Calculated properties

At the PET-MAD-S 1.6 (machine-learned potential) level, Ge3S4Te2 (P-3m1) (remark: doubtful: it includes the strain energy of another functional's geometry) shows a formation energy of -0.12 eV/atom. According to SCAN, ordered Ge0.5Si0.5C (R3m) (remark: doubtful: it includes the strain energy of another functional's geometry) has a formation energy of 0.28 eV/atom. According to DFT-PBEsol, Ca4RhGa3 (Pmm2) has a formation energy of -0.47 eV/atom. According to BLYP, alpha-B2O3 (P3_121) (initial structure: P3121) (remark: doubtful: it includes the strain energy of another functional's geometry) has a formation energy of -2.47 eV/atom. In experiments on it, the formation enthalpy is -1272 kJ/mol, or -2.637 eV/atom (hexagonal). According to DFT-r2SCAN, TaSiSe2 (P6_3/mmc) has a formation energy of -0.30 eV/atom. At the DFT-HSE06 level, Y3Ru2Al (P4/mmm) shows a formation energy of -0.50 eV/atom. According to DFT-HSE06, NbMo6 (Fmmm) has a formation energy of -0.02 eV/atom. At the rev-vdW-DF2 level, Bi2Sb2STe5 (R3m) shows a formation energy of -0.20 eV/atom. According to PET-OMat-S+D3(BJ) (machine-learned potential), In2B2Al3P7 (R3m) has a formation energy of -0.14 eV/atom. According to MACE-MPA-0 (machine-learned potential), CuAuIn3 (P2/m) has a formation energy of -0.05 eV/atom. According to SCAN, Ir3Au (R-3m) (remark: doubtful: it includes the strain energy of another functional's geometry) has a formation energy of 0.23 eV/atom. According to DFT-r2SCAN, ordered Hf3Sn0.5Si0.5 (Pm-3) has a formation energy of -0.22 eV/atom. At the DFT-r2SCAN level, VNi2Si3 (I-42d) shows a formation energy of -0.35 eV/atom. At the DFT-HSE06 level, PbCdF4 (P4/mmm) (remark: doubtful: it includes the strain energy of another functional's geometry) shows a formation energy of -2.35 eV/atom. According to DFT-HSE06, Mg2Ni3As (R-3m) (remark: doubtful: it includes the strain energy of another functional's geometry) has a formation energy of -0.44 eV/atom. At the RPA@PBEsol level, CrV2NbN4 (R3m) (remark: doubtful: it includes the strain energy of another functional's geometry) shows a formation energy of -0.85 eV/atom. At the MACE-MPA-0 (machine-learned potential) level, ScRhSi (Pnma) shows a formation energy of -1.12 eV/atom. At the DFT-r2SCAN level, alpha-AgSbS2 (C2/c) (started as Cc) shows a formation energy of -0.27 eV/atom. As measured, AgSbS2 (phase not stated) has a formation enthalpy of -103 kJ/mol, or -0.267 eV/atom (298 K, EMF). At the r2SCAN+rVV10 level, Rh2NiCuAl4 (Amm2) shows a formation energy of -0.78 eV/atom. According to BEEF-vdW, Ga7AlP4Bi4 (R3m) (remark: doubtful: it includes the strain energy of another functional's geometry) has a formation energy of -0.06 eV/atom. According to DFT-HSE06, Ba5N2SeS (Cm) (remark: doubtful: two programs disagree under PBEsol) has a formation energy of -1.18 eV/atom. At the DFT-PBEsol level, ordered Sc0.2Al0.8N (Immm) shows a formation energy of -1.47 eV/atom. At the DFT (LDA) level, KMnBiCl6 (P312) (FM spin arrangement) (remark: doubtful: it relaxed to a cell whose proportions differ from the given one's by over 8%) shows a formation energy of -1.46 eV/atom. According to DFT-PBEsol, Mo3Cr5 (P4/mmm) has a formation energy of 0.08 eV/atom.